Calculated properties

r2SCAN+rVV10 run on C18H12CoN2S2 (space group P21/c) finished: absolute value of the nuclear quadrupole coupling constant of cobalt = 160 MHz, position of the highest-frequency peak in the cobalt NQR spectrum = 33.0 MHz, electric field gradient V_zz at S = 17.9 ×10²¹ V/m², S-site field-gradient asymmetry parameter = 0.43, absolute value of the nuclear quadrupole coupling constant of sulfur = 30.0 MHz, position of the highest-frequency peak in the sulfur NQR spectrum = 15.5 MHz
r2SCAN run on hexagonal GaInS3 (space group #169) finished: absolute value of the nuclear quadrupole coupling constant of gallium = 12.4 MHz, position of the highest-frequency peak in the gallium NQR spectrum = 6.82 MHz
r2SCAN run on tetragonal Sn3Pt4Ba2Ge (space group #115) finished: absolute value of the nuclear quadrupole coupling constant of germanium = 32.8 MHz, position of the highest-frequency peak in the germanium NQR spectrum = 5.47 MHz
r2SCAN run on trigonal Ga2MgGe2 (space group #164) finished: absolute value of the nuclear quadrupole coupling constant of gallium = 15.2 MHz, position of the highest-frequency peak in the gallium NQR spectrum = 7.59 MHz, electric field gradient V_zz at Ge = 1.75 ×10²¹ V/m², Ge-site field-gradient asymmetry parameter = 0.00, absolute value of the nuclear quadrupole coupling constant of germanium = 8.29 MHz, position of the highest-frequency peak in the germanium NQR spectrum = 1.38 MHz
r2SCAN+U run on trigonal MoInCaF6 (space group #163) finished: absolute value of the nuclear quadrupole coupling constant of indium = 15.2 MHz, position of the highest-frequency peak in the indium NQR spectrum = 2.54 MHz, electric field gradient V_zz at Mo = 2.12 ×10²¹ V/m², Mo-site field-gradient asymmetry parameter = 0.00, absolute value of the nuclear quadrupole coupling constant of molybdenum = 1.13 MHz, position of the highest-frequency peak in the molybdenum NQR spectrum = 0.339 MHz
r2SCAN+rVV10 run on monoclinic CeKGeSe4 (space group #4) finished: absolute value of the nuclear quadrupole coupling constant of germanium = 9.85 MHz, position of the highest-frequency peak in the germanium NQR spectrum = 1.58 MHz
r2SCAN run on monoclinic Cu3CaRb2F12 (space group #12) finished: absolute value of the nuclear quadrupole coupling constant of calcium = 4.24 MHz, position of the highest-frequency peak in the calcium NQR spectrum = 0.898 MHz
r2SCAN run on trigonal CaEuO2H2Cl2 (space group #156) finished: absolute value of the nuclear quadrupole coupling constant of europium = 323 MHz, position of the highest-frequency peak in the europium NQR spectrum = 96.9 MHz
r2SCAN+U+rVV10 run on KNiIrBr6 (space group P312) finished: absolute value of the nuclear quadrupole coupling constant of nickel = 2.35 MHz, position of the highest-frequency peak in the nickel NQR spectrum = 1.17 MHz, electric field gradient V_zz at Br = 34.7 ×10²¹ V/m², Br-site field-gradient asymmetry parameter = 0.89, absolute value of the nuclear quadrupole coupling constant of bromine = 259 MHz, position of the highest-frequency peak in the bromine NQR spectrum = 146 MHz
r2SCAN run on monoclinic Cu2Na3KAs2 (space group #6) finished: absolute value of the nuclear quadrupole coupling constant of copper = 45.6 MHz, position of the highest-frequency peak in the copper NQR spectrum = 23.0 MHz
r2SCAN run on rhombohedral ZnCu3Rb2F12 (space group #166) finished: absolute value of the nuclear quadrupole coupling constant of copper = 48.3 MHz, position of the highest-frequency peak in the copper NQR spectrum = 24.2 MHz, electric field gradient V_zz at Zn = 1.28 ×10²¹ V/m², Zn-site field-gradient asymmetry parameter = 0.26, absolute value of the nuclear quadrupole coupling constant of zinc = 3.77 MHz, position of the highest-frequency peak in the zinc NQR spectrum = 1.12 MHz
r2SCAN+U run on CaEuFeNbO6 (space group F-43m) finished: absolute value of the nuclear quadrupole coupling constant of oxygen = 0.219 MHz, position of the highest-frequency peak in the oxygen NQR spectrum = 0.065 MHz
r2SCAN run on hexagonal Ni6Ge2B (space group #189) finished: absolute value of the nuclear quadrupole coupling constant of boron = 0.282 MHz, position of the highest-frequency peak in the boron NQR spectrum = 0.141 MHz
r2SCAN+U run on trigonal CrGdSO6 (space group #163) finished: absolute value of the nuclear quadrupole coupling constant of chromium = 8.81 MHz, position of the highest-frequency peak in the chromium NQR spectrum = 4.40 MHz, electric field gradient V_zz at S = 0.56 ×10²¹ V/m², S-site field-gradient asymmetry parameter = 0.08, absolute value of the nuclear quadrupole coupling constant of sulfur = 0.948 MHz, position of the highest-frequency peak in the sulfur NQR spectrum = 0.474 MHz
r2SCAN run on rhombohedral K2ZrI6O18 (space group #148) finished: absolute value of the nuclear quadrupole coupling constant of zirconium = 3.92 MHz, position of the highest-frequency peak in the zirconium NQR spectrum = 1.18 MHz, electric field gradient V_zz at I = -58.1 ×10²¹ V/m², I-site field-gradient asymmetry parameter = 0.39, absolute value of the nuclear quadrupole coupling constant of iodine = 967 MHz, position of the highest-frequency peak in the iodine NQR spectrum = 282 MHz
r2SCAN run on tetragonal Ru2EuGe2 (space group #139) finished: absolute value of the nuclear quadrupole coupling constant of ruthenium = 66.7 MHz, position of the highest-frequency peak in the ruthenium NQR spectrum = 20.0 MHz, electric field gradient V_zz at Ge = 8.87 ×10²¹ V/m², Ge-site field-gradient asymmetry parameter = 0.00, absolute value of the nuclear quadrupole coupling constant of germanium = 42.1 MHz, position of the highest-frequency peak in the germanium NQR spectrum = 7.01 MHz